Computed values

Q: What does RPBE//rev-vdW-DF2 give for hfac* + CH3OH* → Hhfac* + CH3O* on Rh(100) (Hhfac: hexafluoroacetylacetone (enol), hfac: hexafluoroacetylacetonate) (remark: a lower minimum lies just before the saddle)?
A: The ETS − EIS, with the reactants adsorbed separately as the initial state is 0.28 eV.